Simulation summary

compound  space group  theory  cell volume per atom [Å3/atom]
LaPd$_{2}$Ga  R$\bar{3}$m  AM05  20.1
AgCuCdSiSe4  I-4  DFT (PBEsol)  23.3